{"formula": "moly disulfide (MoS₂)", "case": "PKA on the S sublattice, 2H stacking, CN = 3 (Mo), 150-atom cell, 0 K, cell parameters from r2SCAN+rVV10, launched in the [-0.18 -0.82 1 0.12] direction, 50° off the nearest bond, miss distance 0.8 Å from the Mo atom 3.9 Å in front, one MD trajectory, 24.8 eV PKA", "xc": "r²SCAN molecular dynamics", "distance of the struck atom from its site (at 3.7 fs) [Å]": 0.45, "distance of the struck atom from its site (at 5.61 fs) [Å]": 0.67, "distance of the struck atom from its site (at 8.62 fs) [Å]": 1.01, "distance of the struck atom from its site (at 11.87 fs) [Å]": 1.34, "distance of the struck atom from its site (at 17.8 fs) [Å]": 1.88, "distance of the struck atom from its site (at 26.74 fs) [Å]": 2.49}
{"formula": "AlAs", "sg": "F-43m", "case": "recoiling Al atom, bonded to 4 As, 144-atom cell at 0 K, kicked along [0.27 -0.77 1], 48° from pointing at a bonded neighbour, on a line that passes 1.0 Å from the Al atom 3.9 Å ahead, one trajectory after a recoil of 10.9 eV", "xc": "r²SCAN molecular dynamics", "distance of the struck atom from its site (at 405.04 fs) [Å]": 4.83}
{"formula": "tungsten(IV) sulfide (WS₂)", "case": "PKA on the S sublattice, 2H polytype, bonded to 3 W, 150-atom supercell at 0 K, r2SCAN+rVV10 lattice, recoil along [-1 0.24 0.76 0.03], 38° off a bond direction, passing 0.9 Å from the S atom 3.0 Å ahead, single trajectory at 20.6 eV recoil", "xc": "r²SCAN molecular dynamics", "distance of the struck atom from its site (at 443.43 fs) [Å]": 4.48}
{"formula": "tungsten(IV) selenide (WSe₂)", "case": "PKA on the W sublattice, 2H stacking, CN = 6 (Se), 150-atom cell, 0 K, cell parameters from r2SCAN+rVV10, launched in the [-0.32 1 -0.68 -0.47] direction, 16° off the nearest bond, miss distance 0.7 Å from the Se atom 2.4 Å in front, one MD trajectory, 29.7 eV PKA", "xc": "r²SCAN molecular dynamics", "distance of the struck atom from its site (at 1062.24 fs) [Å]": 3.75, "distance of the struck atom from its site (at 1587.24 fs) [Å]": 3.34}
{"formula": "SiC", "sg": "P63mc", "case": "recoiling C atom, 4H polytype, on one of the polytype's inequivalent sites, bonded to 4 Si, 192-atom cell at 0 K, kicked about 3° off the line of one of its bonds, away from that neighbour, 68° from pointing at a bonded neighbour, 112° from the c axis, on a line that passes 1.6 Å from the Si atom 3.2 Å ahead, one trajectory after a recoil of 22.6 eV", "xc": "r²SCAN molecular dynamics", "distance of the struck atom from its site (at 270.06 fs) [Å]": 5.89}
{"formula": "HfO2", "case": "recoiling Hf atom, monoclinic baddeleyite structure, axes a < b < c, β = 99°, bonded to 7 O, 192-atom cell at 0 K, kicked about 3° off the line of one of its bonds, towards that neighbour, 3° from pointing at a bonded neighbour, 112° from the c axis, on a line that passes 0.2 Å from the O atom 2.0 Å ahead, one trajectory after a recoil of 51.4 eV", "xc": "r²SCAN molecular dynamics", "distance of the struck atom from its site (at 8.86 fs) [Å]": 0.64, "distance of the struck atom from its site (at 13.08 fs) [Å]": 0.91, "distance of the struck atom from its site (at 18.78 fs) [Å]": 1.23, "distance of the struck atom from its site (at 27.5 fs) [Å]": 1.66, "distance of the struck atom from its site (at 41.27 fs) [Å]": 2.13, "distance of the struck atom from its site (at 62.6 fs) [Å]": 2.59}
{"formula": "disilicon dinitride oxide (Si₂N₂O)", "case": "PKA on the Si sublattice, sinoite, lattice a > b > c, PKA coordinated by 3 N + 1 O, 200 atoms, T = 0 K, launched ≈3° off a bond line, directed away from the bonded atom, 68° off the direction to a bonded neighbour, 81° off c, its line missing the N atom 0.7 Å ahead by 1.6 Å, E_PKA = 42.8 eV, one trajectory", "xc": "r²SCAN molecular dynamics", "distance of the struck atom from its site (at 3.28 fs) [Å]": 0.55, "distance of the struck atom from its site (at 5.29 fs) [Å]": 0.88, "distance of the struck atom from its site (at 7.35 fs) [Å]": 1.21, "distance of the struck atom from its site (at 10.92 fs) [Å]": 1.75, "distance of the struck atom from its site (at 16.25 fs) [Å]": 2.50, "distance of the struck atom from its site (at 24.68 fs) [Å]": 3.59}
{"formula": "InGaAs₂", "case": "PKA on the In sublattice, CuAu-type ordered zincblende, As_4 first-neighbour shell, 144 atoms, T = 0 K, direction [-0.48 -0.73 1] at 14° to the closest bond, passing 0.6 Å from the As atom 2.5 Å ahead, one MD run with a 10.9 eV recoil", "xc": "r²SCAN molecular dynamics", "distance of the struck atom from its site (at 841.11 fs) [Å]": 0.96}